{"compound": "Cs2PbClI4Br", "space_group": "I4mm", "method": "BLYP", "remark": "doubtful: it includes the strain energy of another functional's geometry", "formation energy referenced to the I4mm phases of Cs₂PbClBr₅ and Cs₂PbClI₅ [meV atom⁻¹]": 1.403}